Formula	Space group	Theory	Formation energy from the elements [eV atom⁻¹]
LiCs₂Cl₃	Cmcm, orthorhombic	PET-OMAD-S (machine-learned potential)	-1.96
iron palladium	R3̄m, rhombohedral	PET-OMat-S (machine-learned potential)	0.00